Computed values

Formula & Space group & System & Theory & Remark & Result & measured \\
\hline
TiTaGeSi3 & C222 & -1.5% biaxial strain in the (010) plane & r2SCAN meta-GGA & - & longest Ti bond length in the first coordination shell 3.242 Å; out-of-plane strain ε$_⊥$ for the (010) orientation 0.532 % & - \\
monoclinic Zn$_3$Cd$_3$S$_5$Se & Cm, #8 & under biaxial strain of +1% in the (001) plane, other dimensions fixed & PET-OMAD-S (machine-learned potential) & - & E$_{strain}$ 2.040 meV per atom; avg. in-plane stress (+ = tension) 1.417 GPa & - \\
hexagonal ordered Hg$_{0.5}$Zn$_{0.5}$S & P6$_3$mc, #186 & ordered P3m1 structure with 50% unlike-atom pairs & DFT (PBEsol) & - & E − E(P3m1 order, 25% unlike pairs) -2.137 meV per atom & - \\
cubic Ag$_3$YC & Pm-3m, #221 & - & DFT (PBEsol) & - & lowest zone-center optical phonon frequency (negative if imaginary) -45.96 1/cm & - \\
BaSrF4 & P4/nmm & +1% biaxial strain in the (001) plane, other dimensions held & HSE06@PBE & - & calculated band gap 8.8 eV & - \\
orthorhombic ordered Hf$_{0.5}$Zr$_{0.5}$O$_2$ & Pban, #50 & (100)-plane biaxial strain: -1% & DFT (PBE) & - & average volume per atom 11 Å³ per atom & - \\
2H-tin disulfide & P-3m1, #164 & +0.75% shear, axes [11-20] and [0001] & GW (G0W0@PBE) & doubtful: the k-points may have missed a band edge, or a crossing of bands & calculated band gap 2.0 eV & SnS2 (P-3m1): band gap 2.28 eV (single crystal, p-type, halogen-free vapor transport, 5% excess sulfur) \\
orthorhombic tridymite (silica) & C222$_1$, #20 & +2% uniaxial deformation along [010] & PBE+D3 & - & average electron effective mass 0.56 m_0 & SiO2 (amorphous): electron mass 0.5 m_e (film, tunnelling effective mass, thermally grown thin oxide, Fowler-Nordheim tunnelling) \\
Pb2NbTiO6 & I4mm & - & SevenNet-0 (machine-learned potential) & - & average volume per atom 13 Å³ per atom & - \\
tetragonal ZrAl$_2$PbSe$_6$ & I-42m, #121 & - & DFT-LDA & doubtful: it includes the strain energy of another functional's geometry & E$_f$ -0.6 eV per atom & - \\
Mg2AsI & R3m & - & MACE-MPA-0 (machine-learned potential) & - & average volume per atom 32 Å³ per atom & - \\
In2AsSb & P3m1 & - & PET-OMat-S (machine-learned potential) & - & E$_f$ -0.2 eV per atom & - \\
orthorhombic PZT 50/50 & Pmm2, #25 & (010)-plane biaxial strain: +0.5% & LDA+U & - & E$_{strain}$ 0.523 meV per atom; avg. in-plane stress (+ = tension) 1.257 GPa & - \\
AsSb3Se3Te3 & Cm & at 2 GPa & PBE+D3(BJ) & - & lattice constant a 14.23 Å; cell parameter along the b axis 3.990 Å; unit-cell edge length c 9.404 Å; density 6.601 g/cm^3; ⟨d$_{NN}$⟩ 2.706 Å; minimum first-shell coordination distance d$_{min}$ of As 2.567 Å & - \\
monoclinic dicopper tin trisulfide & Cc, #9 & (001)-plane biaxial strain: -1.2% & SevenNet-0 (machine-learned potential) & - & E$_{strain}$ 1.705 meV per atom; avg. in-plane stress (+ = tension) -1.117 GPa & - \\
rhombohedral SnGeSb$_2$Se$_5$ & R3m, #160 & - & DFT-LDA & doubtful & DOS within ~0.2 eV of E$_F$ 0.112 states/eV per atom & - \\